Computed values

According to rev-vdW-DF2, InSeBr [P3m1] has an energy per atom referenced to the P63mc structure of -0.94 meV atom⁻¹.

At the LDA level, wurtzite MgS (wurtzite-type initial configuration) (remark: doubtful: it includes the strain energy of another functional's geometry) shows an energy per atom referenced to the P63mc structure of -7.87 meV atom⁻¹.

According to r²SCAN, Te2Se [P6_3mc] (input geometry: Cmc2_1, No. 36) (remark: doubtful: it includes the strain energy of another functional's geometry) has an energy per atom referenced to the P63mc structure of 0.03 meV atom⁻¹.

At the r²SCAN level, wurtzite SiC (wurtzite-type initial configuration) shows an energy per atom referenced to the P63mc structure of 4.20 meV atom⁻¹.

According to r²SCAN, zinc-blende ZnS [F-43m] has an energy per atom referenced to the P63mc structure of -0.57 meV atom⁻¹.